At the r2SCAN+rVV10 level, Ni3W4 in Cm, No. 8 shows a computed Eg of 0.00 eV.

According to PBEsol+DMFT, the (100) MnKTe2 surface in I-4m2, No. 119 (6.4 Å thick) has a computed Eg of 0.00 eV.

According to HSEsol, the (001) SnRu5Sc6 surface in Immm, No. 71 (13.5 Å thick) has a computed Eg of 0.00 eV.

At the N12 level, the (110) W2TaTi surface in F-43m, No. 216 (9.0 Å thick) shows a computed Eg of 0.00 eV.

At the HSE06 level, Bi2La3Te in P-3m1, No. 164 shows a computed Eg of 0.00 eV.

According to BEEF-vdW, Sn4Rh3 in P-1, No. 2 has a computed Eg of 0.00 eV.

According to HSE06, Zn2NI in Pnma, No. 62 has a computed Eg of 2.86 eV.

At the r²SCAN level, the (110) Cu3FeZr4 surface in P4/mmm, No. 123 (11.3 Å thick) shows a computed Eg of 0.00 eV.

At the vdW-DF-cx level, the (110) ordered Mg0.8Zn0.2Ag surface in P4/mmm, No. 123 (9.2 Å thick) shows a computed Eg of 0.00 eV.

According to HSE06, the (100) surface of Pt3Si in Pnma (11.0 Å film) has a computed Eg of 0.00 eV.

According to PBEsol, the (100) surface of PrCoGe3 in I4mm (6.4 Å film) has a computed Eg of 0.00 eV.

At the optB88-vdW level, Cu2BrCl3 in Pm shows a computed Eg of 0.00 eV.

At the TPSSh level, zirconium(IV) sulfide in R-3m, No. 166 (remark: doubtful: the step to a band edge, which was taken from another method's bands, may not hold here) shows a computed Eg of 1.55 eV. When ZrS2 (P-3m1) is measured, the band gap is 1.7 eV.

At the r2SCAN+rVV10 level, Ir2PtNiAl4 in P4mm shows a computed Eg of 0.00 eV.

According to BEEF-vdW, the (110) CoRh surface in P4/mmm, No. 123 (9.2 Å thick) has a computed Eg of 0.00 eV.

According to HISS, a 2D sheet of MnSbTe in P3m1, No. 156 (2-layer) has a computed Eg of 0.00 eV.

At the BLYP level, AlCu2Co3Ni6 in Immm, No. 71 shows a computed Eg of 0.00 eV.

According to PBEsol, TiPtNi3Si3 in Cmm2, No. 35 has a computed Eg of 0.00 eV.

At the HSE06 level, the (110) AlCo2Mo surface in Fm-3m, No. 225 (8.2 Å thick) shows a computed Eg of 0.00 eV.

At the HSE06 level, the (10-11) Co5Te6 surface in R-3, No. 148 (5.4 Å thick) shows a computed Eg of 0.00 eV.

At the PBEsol level, the (001) ordered KTe0.5Se1.5 surface in P21/c, No. 14 (18.8 Å thick) shows a computed Eg of 1.75 eV.

According to vdW-DF, the (001) KTO surface in C2/c, No. 15 (10.5 Å thick) has a computed Eg of 3.80 eV. Experiment gives bulk KTaO3 (perovskite, Pm-3m) a band gap of 3.5 eV.

At the r²SCAN level, the (110) surface of Au5AgZn4 in P4/mmm (6.4 Å film) shows a computed Eg of 0.00 eV.

According to HSE06, MgHfSn2 in R-3m has a computed Eg of 0.00 eV.

According to DSH, Al8AsP3Sb4 in C2, No. 5 has a computed Eg of 1.85 eV.

At the HSE06 level, the (110) surface of IrPtSi in F-43m (9.9 Å film) shows a computed Eg of 0.00 eV.

At the EV93 level, Zn2AuInNi4 in Cmmm, No. 65 shows a computed Eg of 0.00 eV.

At the HSE06 level, the (11-20) surface of CuGePSe in R3m (17.3 Å film) (remark: doubtful) shows a computed Eg of 0.26 eV.

At the HISS level, Sn2MnY6 in P-62m, No. 189 shows a computed Eg of 0.00 eV.

At the r²SCAN level, a (10-10)-oriented film of GaNi2La (thickness: approx. 11 Å, indexing: ordered cell, substitution: Lu for outermost La) shows a computed Eg of 0.00 eV.

According to MGGAC, Fe2SrO6 in P-31m, No. 162 has a computed Eg of 0.99 eV.

At the BEEF-vdW level, NbTaMo7 in Fmm2 shows a computed Eg of 0.00 eV.